DFT results

ZnInGeAs<sub>3</sub> in Cm, monoclinic
functional: HSE06+SOC
CBM effective mass: 0.04 mₑ

SrTiV<sub>2</sub>O<sub>8</sub> in C2/m, monoclinic
functional: r²SCAN
CBM effective mass: 1.30 mₑ

FeGa<sub>2</sub>S<sub>4</sub> in I-4, tetragonal
functional: r²SCAN
CBM effective mass: 5.00 mₑ

PbHo2S4 in Pnma
functional: r²SCAN
CBM effective mass: 1.60 mₑ

C<sub>14</sub>H<sub>14</sub>Cl<sub>2</sub>N<sub>2</sub>O<sub>4</sub>Zn in C2/c, monoclinic
functional: r2SCAN+rVV10
CBM effective mass: 1.50 mₑ

SrSnIrO<sub>6</sub> in P-31c, trigonal
functional: r²SCAN
CBM effective mass: 2.10 mₑ

C<sub>15</sub>H<sub>15</sub>F<sub>3</sub>N<sub>2</sub>O<sub>2</sub>S in P-1, triclinic
functional: r2SCAN+rVV10
CBM effective mass: 5.30 mₑ

Sr3Te2O9 in P63/mmc
functional: r²SCAN
CBM effective mass: 0.45 mₑ

C<sub>13</sub>H<sub>8</sub>N<sub>2</sub>O<sub>5</sub> in Fdd2, orthorhombic
functional: r2SCAN+rVV10
CBM effective mass: 3.30 mₑ

NaLaSe<sub>4</sub> in P4/nbm, tetragonal
functional: r2SCAN+rVV10
CBM effective mass: 0.54 mₑ

C<sub>3</sub>H<sub>7</sub>N<sub>3</sub>O<sub>5</sub> in C2/c, monoclinic
functional: r2SCAN+rVV10
CBM effective mass: 4.50 mₑ

AcSeI in P4/nmm
functional: r2SCAN+rVV10
CBM effective mass: 0.55 mₑ